Simulation summary

DFT-r2SCAN predicts that AgCa$_2$Ir (P4/mmm) has a Ca-3d N(E$_F$) per eV per Ca atom of 0.18, an Ir-5d N(E$_F$) per eV per Ir atom of 0.26 and an Ag-4d N(E$_F$) per eV per Ag atom of 0.013.
DFT-r2SCAN predicts that Cu$_3$NiPt (Pnma) has a DOS at E$_F$ with SOC of 0.62 per eV per atom and a binding energy per atom relative to free atoms (SOC included) of 4.34 eV/atom.
DFT-r2SCAN gives K3VO4·7H2O (P21) an average partial charge on potassium by Bader partitioning of 0.89 e, an average partial charge on vanadium by Bader partitioning of 2.24 e, an average partial charge on oxygen by Bader partitioning of -1.24 e and an average partial charge on hydrogen by Bader partitioning of 0.62 e.
r2SCAN+rVV10 gives Sb$_2$SeTeY$_4$ (P2/m) an average partial charge on yttrium by Bader partitioning of 1.71 e, an average partial charge on antimony by Bader partitioning of -1.86 e, an average partial charge on tellurium by Bader partitioning of -1.52 e and an average partial charge on selenium by Bader partitioning of -1.58 e.
r2SCAN+rVV10 predicts that La5As4Se (Immm) has a DOS(E$_F$) of 0.23 per eV per atom.
DFT-r2SCAN gives Cu$_2$HfScSn$_2$ (P3m1) an average Bader volume per Sc atom of 11.8 Å3, an average Bader volume per Hf atom of 16.4 Å3, an average Bader volume per Cu atom of 16.6 Å3 and an average Bader volume per Sn atom of 25.4 Å3.
r2SCAN+U shifted to the HSE06 gap predicts that F$_7$O$_5$V$_4$ (P1) has an index of refraction at 43° to the a-axis for a wavelength of 589 nm of 1.69, a principal index of refraction at λ = 589 nm with vibration direction 27° from c of 2.05 and a refractive index at 589 nm for light polarized at 47° to b of 2.25.
r2SCAN+rVV10 predicts that CeNa$_2$Se$_4$U (P2/m) has an effective mass of electrons at an angle of 8° to the crystallographic a axis of 0.75 mₑ, an electron effective mass along b of 0.78 mₑ and an electron mass 8° off the ab-plane normal of 0.87 mₑ.